Simulation summary

Nb$_{2}$Si$_{25}$C$_{27}$ (space group R3m), two solute atoms far from each other; MS-B86bl (remark: doubtful: it includes the strain energy of another functional's geometry); pair binding energy (negative = bound): -0.079 eV
TiNi2Si2 (space group I4/mmm), neutral Ti-on-Si antisite, 25-atom cell; r²SCAN; near-Fermi-level density of states (DOS, window half-width ≈ 0.4 eV): 0.652 states/eV per atom
RuH (space group Fm-3m); PBEsol+DMFT; long-time d-shell moment in the paramagnet (maximum over sites): 0.125 μ_B; highest instantaneous on-site magnetic moment of the d electrons: 1.548 μ_B; mass enhancement factor: 1.209
Ba$_{2}$MnS$_{3}$ (space group Pnma), neutral V$_{Mn}$ center, calculated in a cell of 48 atoms; r²SCAN (remark: not the ground state); M$_{tot}$ per cell: 33 μ_B; largest local magnetic moment (spin contribution): 4.270 μ_B
BaAgF$_{5}$ (space group P-1), neutral V$_{F}$ center (site 3 of 5), 28-atom cell, chemical potentials of the pure elements; rMS-RPBEl (remark: doubtful: it includes the strain energy of another functional's geometry); formation enthalpy: 1.42 eV
Sc$_{2}$S$_{3}$ (space group Fddd), Sn$_{S}$ center (site 1 of 2), 1-in-24 replacement; HSE; unit-cell parameter a: 7.395 Å; lattice parameter b: 10.61 Å; c: 22.11 Å; avg. dopant–NN distance (4 neighbors): 2.965 Å; relative variation of the volume per atom: 1.606 %
Ba$_{2}$MgAu (space group R3m), (11-20) face, 14.2 Å thin film; r2SCAN+SOC (remark: doubtful: it includes the strain energy of another functional's geometry); specific surface energy: 0.45 J/m²
VGeO4 (space group I41md), (110) surface, 4.4 Å film; HSE; ⟨d$_{NN}$⟩: 1.782 Å; slab thickness between the outermost nuclei: 4.027 Å; shortest nearest-neighbor distance: 1.755 Å
TaMn$_{4}$Al$_{3}$ (space group P4/mmm), (110) face, 4.2 Å thin film; GGA-PBEsol (remark: doubtful); near-Fermi-level density of states (DOS, window half-width ≈ 0.2 eV): 0.907 states/eV per atom; spin polarization P close to the Fermi level: -36.38 %
Zr4Cu4Si3GeAs4 (space group I-42m); GGA-PBEsol; energy relative to the composition-weighted average of ZrCuGeAs and ZrCuSiAs in their P4/nmm forms: 1.672 meV/atom
CdHg$_{2}$Te$_{3}$ (space group I-4m2), (100) face, 4.6 Å thin film; HISS; theoretical band gap: 2.31 eV
Li$_{2}$BaMnV$_{2}$O$_{8}$ (space group P-3), neutral v$_{Li}$ center, calculated in a cell of 42 atoms; GGA-PBEsol; M$_{tot}$ per cell: 14 μ_B; largest local magnetic moment (spin contribution): 3.716 μ_B
In$_{3}$Ga$_{3}$As$_{2}$Sb$_{4}$ (space group Pmm2); TPSS; theoretical highest occupied to lowest unoccupied eigenvalue gap: 0.000 eV
celestine (SrSO4) (space group Pnma), (001) surface, 10.3 Å film; HSEsol; theoretical band gap: 6.85 eV
MoPd$_{9}$Ag$_{2}$ (space group P4/mmm), neutral V$_{Pd}$ center (site 1 of 4), calculated in a cell of 24 atoms; BEEF-vdW; near-Fermi-level density of states (DOS, window half-width ≈ 0.4 eV): 0.981 states/eV per atom
Ti$_{6}$MoCo$_{5}$ (space group Cmmm), (010) face, 12.5 Å thin film; HSE (remark: doubtful: it includes the strain energy of another functional's geometry); specific surface energy: 1.96 J/m²
Rb$_{4}$CdCl$_{6}$ (space group R-3c), Cs$_{Rb}$ center (8-fold site), 1-in-16 replacement; MN15; theoretical largest energy gap near the Fermi level: 6.480 eV; theoretical highest occupied to lowest unoccupied eigenvalue gap: 6.480 eV
Cu8Li3Zn3 (space group C2/m); GGA-PBEsol; near-Fermi-level density of states (DOS, window half-width ≈ 0.4 eV): 0.281 states/eV per atom; shear modulus (VRH average): 45.93 GPa; Young's modulus (Voigt–Reuss–Hill average): 120.6 GPa; highest Gamma-point phonon wavenumber of the calculated cell: 452.8 1/cm; energy relative to the composition-weighted average of Cu$_{4}$Zn$_{3}$ and Cu$_{4}$Li$_{3}$ in their Immm forms: -44.34 meV/atom; Poisson's ratio ν$_{H}$ in the Hill approximation: 0.313
Sc$_{3}$NbPd$_{12}$ (space group P4/mmm), neutral V$_{Pd}$ center (site 3 of 5), 32-atom cell, chemical potentials of the pure elements; PET-OMat-S (machine-learned potential); formation enthalpy: 1.99 eV
Hf$_{6}$CuTe$_{2}$, film with its surfaces parallel to the (10-10) planes, thickness ≈ 13 Å, indices referred to the ordered cell, Ti substituted for the outermost Hf; HSE (remark: doubtful: the cells may be in different spin or electronic states, so their differences needn't come from the stated change); workfunction: 3.42 eV
Sc$_{5}$RhPd$_{4}$ (space group P4/mmm), neutral V$_{Pd}$ center (8-fold site), calculated in a cell of 40 atoms; r²SCAN; mean radial shift ⟨Δr⟩ of the defect's first neighbours (negative if inward): -0.037 Å; maximum host-atom displacement: 0.097 Å
MoSTe, atomically thin sheet; HISS; conduction band minimum below the vacuum level: 3.89 eV
MoCuAl$_{10}$ (space group P-1); r²SCAN; unit-cell parameter a: 4.892 Å; lattice parameter b: 4.892 Å; c: 9.267 Å
MgAg$_{2}$TiSe$_{4}$ (space group I-4), neutral V$_{Se}$ center, 32-atom cell, chemical potentials of the pure elements; GGA-PBEsol; formation enthalpy: 2.63 eV
CaYPd$_{6}$ (space group P4/mmm), neutral Y$_{Pd}$ center (next to 4 Ca and 8 Pd), calculated in a cell of 32 atoms; r2SCAN+SOC; near-Fermi-level density of states (DOS, window half-width ≈ 0.4 eV): 0.397 states/eV per atom
IrInO4 (space group P21/c); GGA-PBEsol; near-Fermi-level density of states (DOS, window half-width ≈ 0.4 eV): 0.529 states/eV per atom
Ti$_{2}$RuCoSi$_{2}$ (space group Pmn2$_{1}$); PET-OMat-S (machine-learned potential) (remark: without LO-TO splitting); highest optical phonon frequency at Γ: 435 1/cm
Fr$_{3}$IrF$_{6}$ (space group Fm-3m); HSE; theoretical largest energy gap near the Fermi level: 3.994 eV; theoretical highest occupied to lowest unoccupied eigenvalue gap: 3.994 eV
Ba$_{2}$TaAs$_{3}$ (space group Cmcm); r2SCAN+SOC; near-Fermi-level density of states (DOS, window half-width ≈ 0.4 eV): 0.245 states/eV per atom
SbSeCl (space group P6$_{3}$mc), As$_{Se}$ center, 1-in-18 replacement; DSH; theoretical largest energy gap near the Fermi level: 0.996 eV; M$_{tot}$ per cell: 1 μ_B; largest local magnetic moment (spin contribution): 0.092 μ_B
Nb$_{2}$V$_{3}$Fe (space group P6$_{3}$/mmc), (10-10) face, 8.6 Å thin film; HSE; theoretical band gap: 0.00 eV
Ru2Pt3 (space group R-3m), (10-11) surface, 9.4 Å film; HSE; near-Fermi-level density of states (DOS, window half-width ≈ 0.2 eV): 0.970 states/eV per atom